## wolframite-type InVO4 in P2/c, (001) surface, 9.8 Å film
rSCAN results
calculated bandgap: 2.0 eV

## CoNiAs in F-43m
vdW-DF3-opt1 results
calculated bandgap: 0.0 eV

## In₄Sn₅ in C2/m, #12, (010)-oriented surface, 4.8-Å-thick slab
HSEsol results
calculated bandgap: 0.0 eV

## BaAgCuAs2 in P4/nmm
MS0 results
calculated bandgap: 0.0 eV